Simulation summary

[HSE06] Ag₃IrO₄ (P4₁22): theoretical least direct gap = 1.03 eV
[HSE06] C8H16Cl2S2Se (C2/c): theoretical least direct gap = 3.34 eV, theoretical band gap with spin-orbit coupling = 3.33 eV
[HSE06] Cs3NdCr3O12 (C2/c) (remark: 4f levels left out): theoretical least direct gap = 4.03 eV
[r2SCAN+rVV10] Tl₃TbTm₂Se₆ (C2/m) (remark: 4f levels left out): theoretical least direct gap = 1.84 eV, theoretical band gap with spin-orbit coupling = 1.27 eV, theoretical least direct gap with spin-orbit coupling = 1.61 eV